Calculated properties

formula & space group & theory & volume per atom [A^3/atom] \\
\hline
In$_{2}$GaAl$_{3}$P$_{2}$N$_{4}$ & P1 & PET-OMat-S+D3(BJ) (machine-learned potential) & 14.8 \\
ordered Ge$_{0.375}$Si$_{0.625}$ & Amm2 & DFT-PBE & 21.6 \\